Computed values

tetragonal PdZr (#129); PET-MAD-S 1.6 (machine-learned potential); volume per atom 18.9 Å^3/atom